Task: estimate the r2SCAN result for Bi substituting for Si in Ca3SiO [Pm-3m] (1 in 7).
Answer: lattice parameter a 4.713 Å, mean dopant–neighbour distance over the 12 closest atoms 3.412 Å and lattice volume change on a per-atom basis 1.099 %

Task: estimate the Stillinger-Weber (force field) result for S1 Se1 Te1 Zn3 [Cc, monoclinic].
Answer: polycrystalline shear modulus in the Voigt-Reuss-Hill approximation 34.16 GPa, VRH Young's modulus 89.79 GPa, max. Γ phonon freq. (computed cell) 428.4 1/cm, excess enthalpy over a mechanical mixture of Cc Zn3SSe2 and Cc Zn3STe2 11.33 meV/atom, Poisson's ratio from the Hill-averaged bulk and shear moduli 0.314 and longitudinal sound velocity vl (polycrystalline) 4.987 km/s

Task: estimate the GW (G0W0@r2SCAN) result for a free-standing 2D crystal of Al2 Br3 P3 Si2 [P31m, trigonal] (2 layers).
Answer: computed minimum direct energy gap 3.646 eV

Task: estimate the LDA result for Ba1 O6 Pb1 Zr2 [R3, rhombohedral].
Answer: electron effective mass 1.28 m0

Q: What does PBEsol give for a neutral missing Mn atom (VMn) in Mn1 Sb2 Yb1 [P4/nmm, tetragonal] (32-atom cell) (remark: doubtful: the moment doesn't fit the electron count, so bands are partly filled on this k-mesh)?
A: The total spin moment per cell is 2.743 μ_B and the highest spin magnetic moment among all atomic sites is 3.288 μ_B.

Task: estimate the r2SCAN result for Cd substituting for Tl in PdAgTl2Cl6 [I4/m] (1 in 6) (remark: doubtful: the result may have an error that comes from the set-up or the analysis).
Answer: mean dopant–neighbour distance over the 12 closest atoms 3.387 Å

Task: estimate the r2SCAN+rVV10 result for a Cl-on-Se substitution (ClSe) (3-fold site) in γ-Sr2GeSe4 (1 in 16).
Answer: substitutional energy -0.3 eV

Q: What does HSE06 give for Ba4 Bi2 S1 [I4/mmm, tetragonal]?
A: The average volume per atom is 45 Å³ per atom.